Calculated properties

## GeSb2Te4 (R-3m), +0.5% biaxial strain in the (0001) plane
WC results
remark: doubtful
DOS within ~0.2 eV of EF: 0.348 states/eV per atom

## NbVW2 (P2/m)
optB86b-vdW results
DOS within ~0.2 eV of EF: 0.771 states/eV per atom

## NbMoS₂Se₂ (No. 156), (0001) in-plane biaxial strain of -1.6%
PBE+D3(BJ) results
DOS within ~0.2 eV of EF: 0.457 states/eV per atom
strain energy Es: 7.560 meV/atom
average in-plane stress (tensile positive): -3.814 GPa

## NbZrTaO6 (P3m1)
BLYP results
DOS within ~0.2 eV of EF: 0.809 states/eV per atom

## Zr₂NC (No. 166)
DFT-LDA results
DOS within ~0.2 eV of EF: 0.248 states/eV per atom
average electron speed at the Fermi level: 8.231 10⁵ m/s

## CoPtPd₂Si₄ (No. 6)
DFT (PBEsol) results
DOS within ~0.2 eV of EF: 0.277 states/eV per atom

## ZnSiSb₂ (No. 123), with the lattice vectors of ZnSiBi₂
DFT (PBEsol) results
DOS within ~0.2 eV of EF: 0.514 states/eV per atom

## Co₂Pd (No. 164), (0001) in-plane biaxial strain of -1%
DFT (PBEsol) results
DOS within ~0.2 eV of EF: 0.825 states/eV per atom
average electron speed at the Fermi level: 3.924 10⁵ m/s
DOS spin polarization near EF: -57.50 %
maximum site-projected spin moment: 1.738 μB
strain energy Es: 3.540 meV/atom
average in-plane stress (tensile positive): -4.763 GPa

## CuPt-ordered In2AsSb (R3m)
DFT-LDA results
remark: doubtful
DOS within ~0.2 eV of EF: 0.031 states/eV per atom

## FePt (No. 221)
DFT (PBE) results
remark: not the ground state
DOS within ~0.2 eV of EF: 1.366 states/eV per atom
average electron speed at the Fermi level: 3.166 10⁵ m/s
DOS spin polarization near EF: -79.01 %
maximum site-projected spin moment: 2.994 μB
experiment: FePt (CuAuI type, P4/mmm): ordered moment 2.8 μB (for Fe, 300 K, atomically ordered)

## HfTaS₃Se (No. 156), under uniaxial strain of -2.25% in the [1-100] direction
r2SCAN+D3(BJ)-ATM results
DOS within ~0.2 eV of EF: 0.345 states/eV per atom
strain energy Es: 4.874 meV/atom
σ (uniaxial, tension positive): -3.226 GPa

## HfZr₄N₅ (No. 166), under uniaxial strain of +1.5% in the [0001] direction
DFT (PBE) results
DOS within ~0.2 eV of EF: 0.347 states/eV per atom
σ (uniaxial, tension positive): 4.562 GPa

## HfGeSi (No. 22)
DFT-LDA results
DOS within ~0.2 eV of EF: 0.319 states/eV per atom

## InBP₂ (No. 164)
rVV10 results
DOS within ~0.2 eV of EF: 0.414 states/eV per atom

## WNbO₄ (No. 65)
DFT (PBEsol) results
DOS within ~0.2 eV of EF: 0.501 states/eV per atom
isotropic shear modulus μ (Hill approximation): 127.2 GPa
Hill-averaged Young's modulus: 330.8 GPa
Poisson's ratio from the Hill-averaged bulk and shear moduli: 0.301
isotropic aggregate VP: 7.316 km s⁻¹
polycrystalline transverse sound velocity: 3.905 km s⁻¹

## Ti₃Nb₂Ru₅ (No. 10), under uniaxial strain of +1.6% in the [100] direction
SCAN results
DOS within ~0.2 eV of EF: 0.648 states/eV per atom